DFT results

tetragonal ZnBeGe₂N₄ in #82 by B3LYP → calculated bandgap 4.07 eV